Simulation summary

Formula, Symmetry, Functional, Remark, Result
Ca7Pt24SnO48, Cmmm, r²SCAN, -, volume 11.9 A^3/atom
PbDyCuSe3, Pnma, HSE06, 4f levels left out, calculated E_g (direct) 2.14 eV